Simulation summary

Q: What does PBE0-D3(BJ)/SMD//B3LYP-D4 give for Si cluster model Si(SiH₃)₃-H undergoing Si-H oxidation by H₂O₂ in water (1 M etchant, +3 explicit H2O, multi-step oxidation) (remark: this method missed its lab check)?
A: The Gibbs free energy of the reactant complex relative to the separated reactants at 25 °C is 31.3 kJ/mol, the G(TS1) − ΣG(isolated reactants) at 25 °C (Si–O bond formation and 2 H transfers) is 109.1 kJ/mol, the ΔG(INT) vs. separated reactants (adduct, 25 °C) is 107.4 kJ/mol, the Gibbs free energy of TS2 (H–O bond formation, Si–H and O–O bond cleavage) relative to the separated reactants at 25 °C is 140.0 kJ/mol and the product-complex free energy at 25 °C, referenced to the free reactants is -377.7 kJ/mol.

Q: What does r²SCAN-D4/SMD//B3LYP-D4 give for the aqueous cleavage of the Si-O bond of C8H24O4Si4 (SMILES C[Si]1(C)O[Si](C)(C)O[Si:1](C)(C)[O:2][Si](C)(C)O1, between its mapped atoms) by acid hydrolysis with H3O⁺ (associative attack at 1 molar etchant, with 3 more water molecules included explicitly) (remark: this method missed its lab check; probably too high, as the hydronium must stay beside the bond)?
A: The Gibbs free energy of the reactant complex relative to the separated reactants at 25 °C is 20.7 kJ/mol, the ΔG(INT) vs. separated reactants (adduct, 25 °C) is 93.8 kJ/mol, the free-energy change from the separated reactants to the second transition state (Si–O bond scission accompanied by hydrogen transfer) at 25 °C is 99.7 kJ/mol and the product-complex free energy at 25 °C, referenced to the free reactants is 37.8 kJ/mol.

Q: What does ωB97M-V/C-PCM//B3LYP-D4 give for the silicon nitride wet-etch step in which water, aided by H₃PO₄, cleaves the Si-N bond of the model cluster Si(NH₂)₃-NHSi(NH₂)₃ in aqueous solution (associative attack at 1 molar etchant, with 3 more water molecules included explicitly) (remark: this method missed its lab check)?
A: The Gibbs free energy of the reactant complex relative to the separated reactants at 25 °C is -15.5 kJ/mol, the activation free energy from the separated reactants to the first transition state (Si–O bond formation) at 25 °C is 20.1 kJ/mol, the ΔG(INT1, adduct) at 25 °C relative to separated reactants is -2.2 kJ/mol, the Gibbs free energy change from the separated reactants to the second intermediate, an adduct, at 25 °C is -21.6 kJ/mol, the ΔG‡ for H transfer via TS3 measured from the separated reactants at 25 °C is 3.1 kJ/mol and the G_rel of the 3rd intermediate (adduct, T = 25 °C, zero at isolated reactants) is -40.1 kJ/mol.

Q: What does LC-ωPBE-D3(BJ)/SMD//B3LYP-D4 give for Si–F bond cleavage in SiH₃-F via acid hydrolysis with H₃O⁺ in water (associative attack at 1 molar etchant, with 3 more water molecules included explicitly) (remark: this method missed its lab check; probably too high, as the hydronium must stay beside the bond)?
A: The Gibbs free energy of the reactant complex relative to the separated reactants at 25 °C is 30.9 kJ/mol, the ΔG(INT) vs. separated reactants (adduct, 25 °C) is 47.9 kJ/mol, the free-energy change from the separated reactants to the second transition state (Si–F bond scission accompanied by hydrogen transfer) at 25 °C is 69.6 kJ/mol and the product-complex free energy at 25 °C, referenced to the free reactants is 57.5 kJ/mol.

Q: What does ωB97M-V/SMD//B3LYP-D4 give for the splitting by H₃PO₄, with water as the solvent, of the Si–O bond in the SiH(SiH₃)₂-OH cluster used to model silicon (with 3 extra water molecules treated explicitly, 1 mol L⁻¹ etchant, direct pathway involving no adduct) (remark: this method missed its lab check)?
A: The Gibbs free energy of the reactant complex relative to the separated reactants at 25 °C is 28.5 kJ/mol, the ΔG‡ relative to separated reactants (Si-O forming, Si-O breaking, 3 H transfers, 25 °C) is 58.1 kJ/mol and the product-complex free energy at 25 °C, referenced to the free reactants is 12.7 kJ/mol.

Q: What does r²SCAN-D4/SMD//B3LYP-D4 give for the aqueous cleavage of the B-O bond of B(OH)2-OSi(OH)3 (a cluster model of borosilicate glass) by HO2⁻ (keeping its O-O bond) (associative attack at 1 molar etchant, with 3 more water molecules included explicitly) (remark: this method missed its lab check)?
A: The Gibbs free energy of the reactant complex relative to the separated reactants at 25 °C is -20.2 kJ/mol, the activation free energy from the separated reactants to the first transition state (B–O bond formation) at 25 °C is -2.3 kJ/mol, the ΔG(INT) vs. separated reactants (adduct, 25 °C) is -40.0 kJ/mol, the relative free energy of TS2 at 25 °C (B-O cleavage, separated reactants taken as zero) is 6.7 kJ/mol and the product-complex free energy at 25 °C, referenced to the free reactants is -12.9 kJ/mol.

Task: estimate the r²SCAN-D4/SMD//B3LYP-D4 result for the reaction of Si(NH₂)₂F-NHSiH₃ (SiN cluster model) with liquid water to break the Si-N bond (associative pathway in pure water, 3 extra explicit H2O) (remark: this method missed its lab check).
Answer: Gibbs free energy of the reactant complex relative to the separated reactants at 25 °C 11.3 kJ/mol, activation free energy from the separated reactants to the first transition state (Si–O bond formation) at 25 °C 35.7 kJ/mol, ΔG(INT1, adduct) at 25 °C relative to separated reactants 31.4 kJ/mol, Gibbs free energy change from the isolated reactants to the second transition state (involving 3 H transfers) at 25 °C 40.4 kJ/mol, Gibbs free energy change from the separated reactants to the second intermediate, an adduct, at 25 °C -31.9 kJ/mol and ΔG‡ for H transfer via TS3 measured from the separated reactants at 25 °C 10.0 kJ/mol

Task: estimate the r²SCAN-D4/SMD//B3LYP-D4 result for the aqueous cleavage of the Al-N bond of [Al(OH)3-NH2]⁻ (a cluster model of AlN in an alkali) by OH⁻ (3 further explicit waters, etchant at 1 mol/L, hydrolysis) (remark: this method missed its lab check; continuum solvation is poor at so high a charge; includes the metal's uptake of water; the metal may hold too few waters).
Answer: Gibbs free energy of the reactant complex relative to the separated reactants at 25 °C -16.4 kJ/mol, G(TS) − ΣG(isolated reactants) for Al–N bond cleavage at 25 °C -8.5 kJ/mol and product-complex free energy at 25 °C, referenced to the free reactants -36.3 kJ/mol

Q: What does DLPNO-CCSD(T)/CBS//B3LYP-D4 plus ωB97M-V/SMD solvation give for Si–O bond cleavage by aqueous OH⁻ at Si(OH)₂-O in the Si(OH)₂O(SiH₂O) ring (a cluster model of strained SiO₂) (associative attack at 1 molar etchant, with 3 more water molecules included explicitly) (remark: this method missed its lab check)?
A: The Gibbs free energy of the reactant complex relative to the separated reactants at 25 °C is -29.9 kJ/mol, the ΔG(INT1, adduct) at 25 °C relative to separated reactants is 8.7 kJ/mol, the Gibbs energy ΔG of transition state 2 (transfer of hydrogen) relative to the infinitely separated reactants at 25 °C is 17.1 kJ/mol, the Gibbs free energy change from the separated reactants to the second intermediate, an adduct, at 25 °C is 14.9 kJ/mol, the G_rel of the 3rd intermediate (adduct, T = 25 °C, zero at isolated reactants) is -55.9 kJ/mol and the free energy of the Si–O bond-breaking transition state TS4 relative to the isolated reactants at 25 °C is -51.5 kJ/mol.

Task: estimate the PBE0-D3(BJ)/SMD//B3LYP-D4 result for the aqueous cleavage of the Zn-O bond of Zn(OH)(H2O)2-OIn(OH)2(H2O) (a cluster model of an oxide of In, Ga, Zn or Sn, such as IGZO or ITO) by F⁻ (plus 3 explicit H2O, etchant conc. 1 M, route beginning with attachment of the incoming group to the metal) (remark: this method missed its lab check; includes the metal's uptake of water; the metal may hold too few waters; forms with a further bridge, which can be much lower, were left out).
Answer: Gibbs free energy of the reactant complex relative to the separated reactants at 25 °C 6.3 kJ/mol, activation free energy from the separated reactants to the first transition state (Zn–F bond formation) at 25 °C 27.3 kJ/mol, ΔG(INT) relative to isolated reactants (bond unbroken, new metal-bound group other than H₂O, T = 25 °C) -3.8 kJ/mol, relative free energy of TS2 at 25 °C (Zn-O cleavage, separated reactants taken as zero) 30.6 kJ/mol and product-complex free energy at 25 °C, referenced to the free reactants 12.7 kJ/mol

Task: estimate the LC-ωPBE-D3(BJ)/SMD//B3LYP-D4 result for Si–O bond cleavage in Si(OH)₃-OHf(OH)₃ (hafnium silicate cluster model) by H₃PO₄ in aqueous solution (associative attack at 1 molar etchant, with 3 more water molecules included explicitly) (remark: this method missed its lab check; includes the metal's uptake of water; the metal may hold too few waters; forms with a further bridge, which can be much lower, were left out).
Answer: Gibbs free energy of the reactant complex relative to the separated reactants at 25 °C -60.3 kJ/mol, relative Gibbs energy of TS1 (Si-O bond forming and H transfer, 25 °C, separated reactants taken as zero) -2.7 kJ/mol, ΔG(INT) vs. separated reactants (adduct, 25 °C) -15.0 kJ/mol, relative free energy of TS2 at 25 °C (Si-O cleavage, separated reactants taken as zero) 2.4 kJ/mol and product-complex free energy at 25 °C, referenced to the free reactants -44.7 kJ/mol

Task: estimate the r²SCAN-D4/SMD//B3LYP-D4 result for the breaking of the Si-O bond in a cluster model of SiO₂, SiF₃-OSi(OH)F₂, on reaction with HF₂⁻ in the aqueous phase (associative attack at 1 molar etchant, with 3 more water molecules included explicitly) (remark: this method missed its lab check).
Answer: Gibbs free energy of the reactant complex relative to the separated reactants at 25 °C -0.1 kJ/mol, G(TS1) − ΣG(isolated reactants) at 25 °C (Si–F bond formation and 2 H transfers) -2.2 kJ/mol, ΔG(INT1, adduct) at 25 °C relative to separated reactants -46.6 kJ/mol, Gibbs free energy ΔG at 25 °C of the second transition state, in which the Si–F bond forms and hydrogen is transferred, referenced to infinitely separated reactants -26.8 kJ/mol, Gibbs free energy change from the separated reactants to the second intermediate, an adduct, at 25 °C -54.5 kJ/mol and ΔG(isolated reactants → TS3) at 25 °C with Si-O bond breaking and H transfer in TS3 -51.6 kJ/mol

Task: estimate the PBE0-D3(BJ)/SMD//B3LYP-D4 result for the aqueous cleavage of the Si-F bond of SiH2(SiH3)-F (a cluster model of silicon after a halogen's etch) by water (3 further explicit waters, in pure water, associative path) (remark: this method missed its lab check).
Answer: Gibbs free energy of the reactant complex relative to the separated reactants at 25 °C 19.5 kJ/mol, ΔG(INT1, adduct) at 25 °C relative to separated reactants 18.0 kJ/mol, Gibbs free energy change from the separated reactants to the second intermediate, an adduct, at 25 °C 59.0 kJ/mol and product-complex free energy at 25 °C, referenced to the free reactants 21.8 kJ/mol

Q: What does PBE0-D3(BJ)/SMD//B3LYP-D4 give for GaCl₂(H₂O)–AsH₂ + H₃O⁺(aq) (Ga–As acid hydrolysis, GaAs cluster model) (hydrolysis reaction, 3 additional explicit waters, etchant concentration 1 mol/L) (remark: this method missed its lab check; includes the metal's uptake of water; the metal may hold too few waters)?
A: The Gibbs free energy of the reactant complex relative to the separated reactants at 25 °C is 20.2 kJ/mol, the ΔG(TS1) vs. separated reactants (H transfer, 25 °C) is 50.5 kJ/mol, the relative Gibbs free energy of the intermediate at 25 °C (bond not yet cleaved, nothing new on the metal centre apart from water, separated reactants = 0) is 25.4 kJ/mol and the product-complex free energy at 25 °C, referenced to the free reactants is 20.3 kJ/mol.

Q: What does r²SCAN-D4/SMD//B3LYP-D4 give for the aqueous cleavage of the Si-N bond of SiF3-N(SiH3)2 (a cluster model of silicon nitride) by water (3 further explicit waters, in pure water, associative path) (remark: this method missed its lab check)?
A: The Gibbs free energy of the reactant complex relative to the separated reactants at 25 °C is 24.0 kJ/mol, the ΔG(INT1, adduct) at 25 °C relative to separated reactants is -1.1 kJ/mol, the Gibbs energy ΔG of transition state 2 (transfer of hydrogen) relative to the infinitely separated reactants at 25 °C is 19.4 kJ/mol, the Gibbs free energy change from the separated reactants to the second intermediate, an adduct, at 25 °C is -1.8 kJ/mol, the Gibbs energy ΔG of the Si–N bond-breaking transition state TS3 at 25 °C referenced to infinitely separated reactants is 5.8 kJ/mol and the product-complex free energy at 25 °C, referenced to the free reactants is -27.2 kJ/mol.

Q: What does LC-ωPBE-D3(BJ)/SMD//B3LYP-D4 give for the aqueous cleavage of the Si-Si bond of SiH2(OH)-SiH2OH (a cluster model of silicon) by HF2⁻ (3 further explicit waters, etchant at 1 mol/L, associative path) (remark: this method missed its lab check)?
A: The Gibbs free energy of the reactant complex relative to the separated reactants at 25 °C is 16.2 kJ/mol, the G(TS1) − ΣG(isolated reactants) at 25 °C (Si–F bond formation and 2 H transfers) is 49.0 kJ/mol, the ΔG(INT1, adduct) at 25 °C relative to separated reactants is 29.9 kJ/mol, the free energy of the second transition state (Si–Si bond breaking) with respect to the isolated reactants at 25 °C is 88.2 kJ/mol, the ΔG of the second intermediate vs. separated reactants (bond broken, new group bound to the center, 25 °C) is 74.1 kJ/mol and the product-complex free energy at 25 °C, referenced to the free reactants is -108.5 kJ/mol.